Simulation summary

HSE06 on r2SCAN+rVV10 geometries gives P21/c monoclinic Hf0.5Zr0.5O2 in which Se occupies 1.56% of the anion sites (stress-free, one quasi-random Hf16Zr16O63Se cell) (remark: not checked against measurements) a highest occupied energy level vs. that of the polar Pca2_1 polymorph, aligned on the anions of 0.17 eV and a CBM relative to the polar Pca21 phase's CBM, anion-aligned of -0.07 eV.
HSE predicts that the palladium interstitial (Pd_i) in ceria (CeO2) [Fm-3m, cubic] has a nearest-neighbour Pd–O distance, charge state +4 of 2.02 Å, a nearest-neighbour Pd–O distance, charge state +2 of 2.04 Å, a nearest-neighbour Pd–O distance, charge state +1 of 2.23 Å, a nearest-neighbour Pd–O distance, charge state 0 of 2.39 Å and a nearest-neighbour Pd–O distance, charge state -1 of 2.38 Å.
PBEsol on rescaled r2SCAN geometries predicts that cleavage fracture on a (100) plane decorated with Cr_Ti substitutional defects in cubic TiN (titanium nitride) [Fm-3m, cubic] (2.79 Cr per nm² or 1 per 4 primitive cells of the plane, neutral cell, cut between atomic planes 2.12 Å apart, with Ti and N outermost on both sides) (remark: not checked against measurements) has a change in unrelaxed cleavage energy per Cr atom with respect to the pristine crystal of -0.30 eV, a σ_max of the rigid traction–separation curve (estimated at the r²SCAN peak position) of 33.5 GPa and a relative change in cohesive strength vs. the pure crystal (estimated at the r2SCAN peak-stress separation) of -0.2 %.
rev-vdW-DF2 on r2SCAN+rVV10 geometries gives single Nb atom on freestanding monolayer 1H-MoTe2 with an O_Te substitutional defect in the upper face (remark: not checked against measurements; the top is a crossing of two electronic states; assumes that the spin changes freely) an activation energy for penetration of the sheet from its lowest-energy site of 4.10 eV.
ωB97M-V/SMD//B3LYP-D4 gives hydrolysis of Si(NH2)3–NHSi(CH3)3 (a cluster mimicking SiCN) at the Si–N bond promoted by H3PO4(aq) (3 further explicit waters, etchant at 1 mol/L, associative path) (remark: this method missed its lab check) a Gibbs free energy of the reactant complex relative to the separated reactants at 25 °C of -21.0 kJ/mol, an activation free energy from the separated reactants to the first transition state (Si–O bond formation) at 25 °C of 2.4 kJ/mol, a relative Gibbs energy of TS2 (2 H transfers, 25 °C, separated reactants = 0) of -2.8 kJ/mol and a relative Gibbs energy of the adduct INT2 (25 °C, separated reactants as zero) of -53.9 kJ/mol.
RPBE on rescaled r2SCAN geometries gives one argon atom introduced into the amorphous WN structure (mean over cells, without zero-point energy) (remark: not checked against measurements; a most stable site has a host atom moved to another place, and a lower one may have been missed; leaves out a cell with no converged saddle; for H in metallic glasses such barriers are mostly above the measured ones; a learned potential made the glass) an activation energy for diffusion of 4.45 eV.
r²SCAN predicts that the complex formed by magnesium incorporated on the hafnium sublattice and tungsten incorporated on the hafnium sublattice (Mg_Hf–W_Hf) in ordered Hf0.5Zr0.5O2 [Pc, monoclinic] (an ordered alloy, in its lowest form at each charge) (remark: not checked against measurements) has a lowest principal value of the force dipole tensor at defect charge q = 0 (positive when it dilates the crystal) of -8.7 eV, a median of the three elastic dipole tensor eigenvalues for the defect with charge 0 (positive when the crystal tends to expand) of -4.4 eV and a highest principal component of the elastic dipole tensor, P_max (charge state 0, positive for expansion of the host) of 0.1 eV.
BEEF-vdW on rev-vdW-DF2 geometries gives an ordered monolayer of the alcohol C8H18O (R-OH → RO* + H*, R = octyl, H* on a surface anion) on bare β-Ga2O3(010) (remark: not checked against measurements; the uncoated surface has a lower, rebuilt form; a small difference, which magnifies errors; at one density or more, includes a rearrangement of the surface) an incremental reaction energy per added molecule (1.46 → 2.91 nm⁻², negative if exothermic) of -1.5 eV and an incremental reaction energy per added molecule (2.91 → 4.37 nm⁻², negative if exothermic) of -1.5 eV.
rev-vdW-DF2//r2SCAN+rVV10 predicts that the reaction O-H* + TiF4 → O-TiF3* + HF (first ligand exchange) on hydroxylated α-Al2O3(0001), with 15.3 bridging OH per nm² (1.37 nm² cell) (remark: r2SCAN+rVV10 missed its lab check on barriers) has an E_a (from the adsorbed state) of 0.35 eV, an energy of the activated complex with the isolated reactants taken as zero of -0.59 eV, an E(TS) − E(adsorbed products) of 0.94 eV and an overall activation energy (maximum energy increase from any state to any later state, including desorption) of 0.79 eV.
HSE predicts that N_O point defect close to the interface of amorphous Al2O3 on amorphous InGa3Zn2O8 (6.3 Å into the amorphous InGa3Zn2O8 from interface 1, at a site bonded to 1 Ga + 2 In + 1 Zn) (remark: one site in one model; includes a wider rearrangement of the stack; not converged with the cell's size; its depth differs with its charge; this method missed its lab check) has a U_eff = E(q+1) + E(q−1) − 2E(q) at q = +1 of 0.20 eV.
HISS gives vacant O site near the junction of Si2N2O with the (001) surface of Si (4.0 Å into the amorphous Si2N2O from interface 1, at a site bonded to 2 Si, Fermi level at the VBM of Si, against O2 molecules) (remark: one site in one model; not checked against measurements) a formation energy (q = +2) of 6.55 eV, a formation energy (q = +1) of 6.98 eV and a formation energy (q = 0) of 5.96 eV.
HSE gives Al_Zr point defect close to the interface of amorphous ZrO2 on amorphous Al2O3 (0.7 Å into the amorphous ZrO2 from interface 1, at a site bonded to 7 O) (remark: one site in one model; a metastable level; includes a wider rearrangement of the stack; involves a charge at which the stack's own anions bond to each other; not converged with the cell's size; this method missed its lab check; includes rebonding) a mass-weighted distortion ΔQ (+1/0) of 16.8 amu^½ Å.